## B2 VRu
MACE-MPA-0 (machine-learned potential) results
ΔH$_{f}$: -0.23 eV atom⁻¹

## ZrSiC2 in P63mc
PBE results
remark: doubtful: it includes the strain energy of another functional's geometry
ΔH$_{f}$: -0.02 eV atom⁻¹